r2SCAN run on Ca2Pt3AlGe4 (space group P-4m2) finished: real permittivity ε′ at 633 nm = -4.1, dielectric loss factor ε″ at 633 nm wavelength = 10
r2SCAN run on Mg6In5Bi (space group Cmmm) finished: real permittivity ε′ at 633 nm = -23, dielectric loss factor ε″ at 633 nm wavelength = 21
r2SCAN run on Y2ZnGa2 (space group P4/mbm) finished: real permittivity ε′ at 633 nm = -2.5, dielectric loss factor ε″ at 633 nm wavelength = 15
r2SCAN run on AuIn4Pt (space group No. 123) finished: real permittivity ε′ at 633 nm = -7.4, dielectric loss factor ε″ at 633 nm wavelength = 9.8
r2SCAN+rVV10 run on Ca3Ir (space group No. 63) finished: real permittivity ε′ at 633 nm = -1.2, dielectric loss factor ε″ at 633 nm wavelength = 14
r2SCAN run on Cu4Si (space group I4/m) finished: real permittivity ε′ at 633 nm = -8.4, dielectric loss factor ε″ at 633 nm wavelength = 6.7
r2SCAN run on ScCdSn (space group Cmmm) finished: real permittivity ε′ at 633 nm = -4.7, dielectric loss factor ε″ at 633 nm wavelength = 26
r2SCAN run on Au4Mg2YZn (space group No. 166) finished: real permittivity ε′ at 633 nm = -11, dielectric loss factor ε″ at 633 nm wavelength = 17